First-principles data

Q: What does AM05 give for the neutral cadmium vacancy (site 1 of 4) in Cd2ZnSSe2 (Pm) (simulation box of 48 atoms) (remark: doubtful: the moment doesn't fit the electron count, so bands are partly filled on this k-mesh)?
A: The net spin moment of the cell is 0.758 μB and the largest spin moment on one atom is 0.123 μB.

Task: estimate the r2SCAN result for an arsenic atom occupying an antimony lattice site in In3AlP3Sb (Pm) (1 out of 4).
Answer: substitution energy -0.8 eV

Task: estimate the SevenNet-0+D3(BJ) (machine-learned potential) result for a Ta3VN4(11-20) slab (P-6m2) (7.2-Å-thick slab).
Answer: surface energy 2.7 J/m²

Q: What does r2SCAN give for Y2ZrRh3 (P-3m1)?
A: The volume is 19 Å³ per atom.

Task: estimate the r2SCAN result for a Zr2AuAg(1 1 0) slab (P4/mmm) (4.3-Å-thick slab).
Answer: work function 3.6 eV

Q: What does optB88-vdW give for PtGe2 (Fm-3m) (remark: without LO-TO splitting)?
A: The top optical phonon is 154 cm⁻¹.

Task: estimate the BLYP+D3(BJ) result for a SrCa5O6(0 1 0) slab (C2/m) (15.4-Å-thick slab) (remark: doubtful: it includes the strain energy of another functional's geometry).
Answer: surface energy 2.4 J/m²

Task: estimate the rVV10 result for a 2D sheet of Sn2ZnO3 (Pmmn) (thickness of 2 layers).
Answer: cleavage energy 0.4 J/m²

Q: What does PBEsol give for the neutral zinc vacancy (site 3 of 3) in Ba2Pt3PdZn4 (P-4m2) (30-atom cell, chemical potentials of the pure elements)?
A: The defect formation energy is 1.2 eV.

Q: What does WC give for a neutral Hg vacancy in BaHgSnS4 (Ama2) (28-atom cell) (remark: doubtful: the moment doesn't fit the electron count, so bands are partly filled on this k-mesh)?
A: The net spin moment of the cell is 1.745 μB and the largest spin moment on one atom is 0.472 μB.

Q: What does r2SCAN give for a gallium atom occupying a boron lattice site (6-fold site) in Ta7Ru6B8 (P6/m) (1 out of 16)?
A: The lattice constant a is 9.476 Å, the lattice constant c is 3.204 Å, the mean distance from the doped site to its 6 nearest neighbours is 2.421 Å and the change in volume per atom is 2.170 %.

Task: estimate the LDA result for the (100) surface of LaNiSiN (P4/nmm) (9.5 Å film).
Answer: work function 3.2 eV

Task: estimate the optB88-vdW result for a nitrogen atom occupying an oxygen lattice site in YAuOSe (Cmme) (1 out of 8).
Answer: calculated widest gap near the Fermi level 0.882 eV and calculated gap between filled and empty levels 0.000 eV

Task: estimate the r2SCAN result for Sr substituting for Rb in RbBaBr3 (Pmmn) (1 in 6).
Answer: calculated widest gap near the Fermi level 3.846 eV and calculated gap between filled and empty levels 0.577 eV

Q: What does optB86b-vdW give for the neutral ruthenium vacancy in RuNi6Zn (P4/mmm) (simulation box of 32 atoms)?
A: The density of states within about 0.4 eV of the Fermi level is 1.388 states/eV per atom, the spin polarisation near the Fermi level is -10.92 %, the net spin moment of the cell is 6.3 μB and the largest spin moment on one atom is 0.416 μB.

Task: estimate the r2SCAN result for Hf2Mn3Ga (P6_3/mmc).
Answer: density of states within about 0.4 eV of the Fermi level 0.843 states/eV per atom

Task: estimate the MACE-MPA-0 (machine-learned potential) result for LaRhNiAl2 (P4/nmm).
Answer: shear modulus (Hill average) 28.49 GPa, Young's modulus (Hill average) 76.69 GPa, elastic constant C11 130.2 GPa, elastic constant C12 49.57 GPa, elastic constant C13 68.63 GPa and elastic constant C33 111.9 GPa

Q: What does LDA give for neutral tellurium on the tin site in CdSn2Te3 (I4/mmm) (30-atom cell, chemical potentials of the pure elements) (remark: doubtful: it includes the strain energy of another functional's geometry)?
A: The defect formation energy is 0.9 eV.

Task: estimate the vdW-DF2 result for a cobalt atom occupying a chromium lattice site in YbCr4Al8 (I4/mmm) (with 25% cobalt) (remark: 4f moments left out).
Answer: density of states within about 0.4 eV of the Fermi level 0.738 states/eV per atom, spin polarisation near the Fermi level 0.29 %, net spin moment of the cell 3.797 μB and largest spin moment on one atom 1.919 μB

Task: estimate the HSE06 result for Mo9Pt2Ag (P2/m).
Answer: density of states within about 0.4 eV of the Fermi level 0.597 states/eV per atom

Q: What does HSE06 give for Ba4CaAl5Sn (P-6m2)?
A: The density of states within about 0.4 eV of the Fermi level is 0.288 states/eV per atom.

Q: What does HSE06 give for neutral cadmium on the tellurium site (next to 4 Cd) in Cd3ZnSe2Te2 (Pmm2) (simulation box of 32 atoms)?
A: The calculated widest gap near the Fermi level is 0.752 eV and the calculated gap between filled and empty levels is 0.752 eV.

Q: What does PBEsol give for Zr3MoSi2 (Pmc21)?
A: The density of states within about 0.4 eV of the Fermi level is 0.701 states/eV per atom.

Task: estimate the LDA result for Bi3SbSe4Cl4 (Cm).
Answer: volume 28 Å³ per atom